AlN in P63mc, ordered substitutional alloy with O occupying 1/8 of the N sites, wurtzite structure, neutral Al8N7O cell of symmetry Cm, in shear on (10-10) along [-12-10], other stresses relaxed by HSE06 on r²SCAN geometries (remark: the cell distorts with no load, and only one orientation of that was followed; on a coarse k-mesh that may miss the band edges) → energy gap Eg at the strain where the r2SCAN stress is largest (top of the filled states to bottom of the empty states, vanishing if the solute adds free electrons or holes) 0.63 eV
LiNbO3 in R3c, LiNbO3-type structure, in biaxial tension in (11-20), equal strains in the plane, free along its normal by HSE06 on r²SCAN geometries (remark: past the first instability in r2SCAN; on a coarse k-mesh that may miss the band edges) → band gap at the r2SCAN maximum stress 4.60 eV